Computed values

compound & space group & system & theory & remark & result \\
\hline
the reaction Pt(CH3)2(CO)2(g) + SiH4(g) → PtSi(s) + 2 CO(g) + 2 H2(g) + 2 CH3(g) & - & - & CCSD(T) with measured sublimation enthalpies and rev-vdW-DF2's formation energy of the solid & - & Δ$_{r}$H(298 K) 1.51 eV \\
InMe3 adsorbed on fluorinated monoclinic HfO2(001), with 7.6 bridging F per nm² & - & molecular adsorption, coverage 0.95 nm⁻² & HSE06-D3//r2SCAN+rVV10 & not checked against measurements; one of several forms of this termination; the surface is metastable, as it has a lower form & adsorption energy E$_{ads}$ (negative = exothermic) -1.25 eV \\
surface decomposition of MoF$_{3}$* to MoF$_{2}$* + F* on the Si termination of Mo$_{3}$Si(110) & - & - & harmonic transition-state theory on optB88-vdW//rev-vdW-DF2 & the same calculation in rev-vdW-DF2 missed its lab check on barriers; further bonds break past the saddle & log10 of the forward rate constant in s⁻¹ at 200 °C 12.5; log10 of the forward rate constant in s⁻¹ at 300 °C 12.7; log10 of the forward rate constant in s⁻¹ at 400 °C 12.8; log10 of the reverse reaction rate per site in s⁻¹ at unit coverages and 300 °C 10.9 \\
one Mg-for-Si substitution 4.4 Å deep in tetragonal MoSi$_{2}$(112) with Si termination & - & - & BEEF-vdW on rescaled rev-vdW-DF2 geometries & the same calculation in rev-vdW-DF2 missed its lab check on pure metals & substitution energy of Mg for Si relative to bulk Mg and bulk Si 1.48 eV \\
a Ga vacancy with added 2 H near the interface of amorphous SiO2 on amorphous InGaZnO4 & - & 2.6 Å into the amorphous InGaZnO4 from interface 1 & HISS & one site in one model; includes a wider rearrangement of the stack; an unsure charge correction; the same calculation in HSE06 missed its lab check & (+4/+1) charge transition level above the a-InGaZnO$_{4}$ VBM 1.08 eV \\
intermediate 2 of the Si(NH$_{2}$)$_{2}$F-NHSiH$_{3}$ + H$_{3}$PO$_{4}$ reaction (Si–N cleavage, aqueous, silicon nitride cluster model) & - & 4 further explicit waters, etchant at 1 mol/L, associative path; at this point: adduct & B3LYP-D4/C-PCM & - & internuclear distance of the scissile Si–N bond to the leaving group 1.710 angstrom; Si–O distance to the incoming group 1.658 angstrom; new bond–leaving group bond angle 123 degrees \\
H-terminated Si(001)-(2×1) with a subsurface P neighbour (one atom, just below the reaction site) & - & reaction GeH4(g) + H* → GeH3* + H2(g) (exchange with a surface group; the molecule's Ge atom gives one of its own H atoms to the leaving group, and takes the surface's) at a surface Si atom, in-plane supercell area 2.36 nm² & r2SCAN+rVV10 & the saddle covers only part of the step & lower limit of the transition-state imaginary frequency 1141 cm-1 \\
Ge-doped m-Hf$_{0.5}$Zr$_{0.5}$O$_{2}$ (P21/c), 6.25 cat% Ge & - & epitaxially strained to the (111) plane of the polar phase at +1% biaxial strain, in its own lowest-energy orientation, single Hf$_{15}$Zr$_{15}$Ge$_{2}$O$_{64}$ SQS & r2SCAN+rVV10 & not checked against measurements; the monoclinic phase is strongly distorted & shortest pseudocubic lattice parameter 5.066 angstrom; length of the middle pseudocubic axis 5.165 angstrom; maximum pseudocubic lattice parameter 5.408 angstrom \\
bare TiN(100) surface & - & reaction RuCp2 → C10H9Ru* + H* (by C-H scission, with the H going to the surface's N; RuCp2 = bis(cyclopentadienyl)ruthenium) at a full inhibitor layer of aniline (bound by aniline → C6H6N* + ½ H2; 4.5 per nm²), 1.78 nm² slab cell, gas phase at 10 Pa & transition-state theory on optB88-vdW//r2SCAN+rVV10 & not checked against measurements; from a constrained structure, not a true saddle; its electronic state is in doubt; with estimated vibrations & log10 of the forward rate constant from the adsorbed state (s⁻¹) at 250 °C -32.8 \\
low-density amorphous structure of InGaZnO$_{4}$ at 5.24 grams per cubic centimetre & - & O atom (bonded to 1 In and 3 Zn; 3.82 Å from the defect) at interstitial H (charge -1; as H on metal; nearest metals Ga at 1.6 Å, Zn at 2.4 Å, Zn at 2.4 Å, Zn at 2.8 Å and In at 3.0 Å) & LAK on r2SCAN geometries & such values missed their lab check; a learned potential made the glass; usually not the lowest form at this charge & NQCC C_Q for ¹⁷O 1.26 MHz \\
O-site vacancy in amorphous quaternary In–Ga–Zn–O, In:Ga:Zn = 2:1:2 & - & Δμ = 0 relative to ½O$_{2}$, E$_{F}$ = CBM, sample 7 with 161 atoms & HSE06 (relaxed in HSE06) & a learned potential made the glass; not checked against measurements & formation energy at the most stable site in charge state 0 2.13 eV \\
gaseous Si(NEt2) & - & name: (diethylamido)silicon & ωB97M-V without VV10//ωB97X-D3(BJ) & not checked against measurements & α$_{iso}$ (static, electronic) 14.6 Å3 \\
monoclinic zirconium oxide & P2$_{1}$/c, monoclinic & Cr-for-Zr substitution, M$_{tot}$ = 2 μ_B at q = 0, M$_{tot}$ = 3 μ_B at q = -1 & DD-r2SCAN & such barriers missed their lab check, and real ones can be far lower & classical electron-capture energy barrier from the crossing of the configuration-coordinate curves, initial charge 0 1.66 eV; E$_{b}$ (Marcus), electron capture, q = 0 1.99 eV \\
low quartz (silicon dioxide) & - & complex of a C-for-Si substitution and a Ga-for-Si substitution, charge -1, C1 symmetry, local vibrational mode: the 2nd highest of 5, in a phonon gap & RPBE at r2SCAN's lattice & its lab check passed, but had no case like this & harmonic vibrational frequency 930 cm-1 \\
bare Ru(0001) & - & reaction HfI4 → HfI3* + I* at a full inhibitor layer of trimethoxy(propyl)silane (bound by Si(nPr)(OMe)3 → SiC6H15O3* + ½ H2; 1.9 per nm²), less one molecule per cell,, 1.57 nm² cell & r2SCAN+rVV10 & an unconfirmed saddle & transition-state Bader charge of the reacting Ru atom 0.00 e; transition-state Bader charge of the reacting Hf atom 1.68 e; transition-state Bader charge of the reacting I atom -0.34 e \\
the reaction Rh(CH2CHCH2)3* → Rh(CH2CHCH2)2(CH2CHCH)* + H* on Rh(111) precovered with 5.7 NH per nm² & - & 1.57 nm² cell & optB88-vdW//rev-vdW-DF2 & the same calculation in rev-vdW-DF2 missed its lab check on clean surfaces' barriers; the barrier may be too low, as DFT didn't follow the whole path; DFT didn't follow the whole path & transition-state energy relative to the adsorbed reactant 1.06 eV \\
CCHCO* on Cu(111) & - & - & rev-vdW-DF2 & - & smallest bond length between C of the adsorbate and Cu of the surface 1.92 angstrom; longest carbon-carbon bond length in the adsorbate 1.42 angstrom; carbon–hydrogen bond length in the adsorbate 1.09 angstrom; carbon–oxygen bond length in the adsorbate 1.16 angstrom \\
ionizing collision of an electron with a free BOCl$_{2}$ molecule producing BCl$_{2}$ + O⁺ + 2e & - & - & ωB97M-V//ωB97X-D3(BJ) & not checked against measurements; unsure, as CCSD(T) disagrees & thermodynamic threshold energy at 0 K 19.70 eV \\
rupture of the Si–N linkage of Si(OH)$_{3}$–NHSiH$_{3}$ (a molecular model of silicon nitride) on reaction with the F⁻ ion in water & - & with 3 extra explicit water molecules and 1 M etchant, via an associative route & PBE0-D3(BJ)/SMD//B3LYP-D4 & this method missed its lab check; in ωB97M-V/SMD it lies below a neighboring minimum, so is no barrier from that side & ΔG(TS3, H transfer) vs. separated reactants at 25 °C 57.9 kJ mol⁻¹ \\
Si$_{0.5}$Ge$_{0.5}$(100) (2×1) reconstruction with one H on each atom of the dimers & - & etch step (*Si)2(*SiH)GeH + HCl(g) → (*Si)(*SiH)GeHCl + *SiH (HCl breaking the Ge-Si back bond), initial bond lengths at one Ge site: Ge–H 1.54 Å, Ge–Si 2.40, 2.41, 2.44 Å, cell area 1.22 nm² & transition-state theory on RPBE//r2SCAN+rVV10 & r2SCAN+rVV10 missed its lab check on barriers; a lower path may exist; one random arrangement of the alloy; other bonds change too & log10 of the reaction rate per free site (s⁻¹) from the gas at 1 Torr and 25 °C -29.9; log10 of the reaction rate per free site (s⁻¹) from the gas at 1 Torr and 250 °C -15.8; log10 of the reaction rate per free site (s⁻¹) from the gas at 1 Torr and 600 °C -8.2 \\
α-AlF3(01-12) at its fivefold site & - & reaction AlCl* + F* + HCl(g) → AlCl2* + HF(g) at a top Al atom (originally bonded to 5 F), 1.92 nm² cell & HSE06-D3(BJ)//r2SCAN+rVV10 & not checked against measurements; a state may be metastable & energy of reaction for ligand uptake 0.44 eV \\
gaseous Co(O)H & - & name: hydridooxocobalt & ωB97X-D3(BJ) & - & distance between Co and O 1.629 angstrom; distance between Co and H 1.610 angstrom; angle between the Co–H and Co–O bonds 177 degrees \\
silicon dangling bond backed by one germanium, one oxygen and one silicon atom near the interface of HfO$_{2}$/SiO$_{2}$ on Si$_{0.75}$Ge$_{0.25}$(001) strained to the silicon lattice & - & 0.6 Å into the Si0.75Ge0.25 from interface 1, the upper (001) face of Si0.75Ge0.25 against SiO2, total charge 0, reaction: Si• + HF → Si-F + H & HSE06 + transition-state theory with a kT/h prefactor & one path at one site in one model; the released atom ends up bonded, not free; an end point may not be fully relaxed; not checked against measurements & log10 of the ZPE-corrected reverse rate constant in s⁻¹ at 125 °C -9.7; log10 of the ZPE-corrected reverse rate constant in s⁻¹ at 400 °C -0.3 \\
In-Ga-Zn oxide (amorphous, 3:1:2 metal atomic ratio) & - & O atom (bonded to 2 Ga and 1 Zn; 2.79 Å from the defect) at interstitial H (charge +1; as a hydroxyl; nearest metals Zn at 2.2 Å, Ga at 2.5 Å, Ga at 2.8 Å, Zn at 2.8 Å and In at 3.0 Å) & HSE06 on r2SCAN geometries & such values missed their lab check; a learned potential made the glass & NQCC C_Q for ¹⁷O 4.21 MHz \\